Calculated properties

Sr2PdZn7 [P-4m2] by DFT-r2SCAN → first-neighbor distance r(Pd–Zn) 2.55 Å, first-neighbor distance r(Zn–Zn) 2.55 Å, first-neighbor distance r(Sr–Zn) 3.33 Å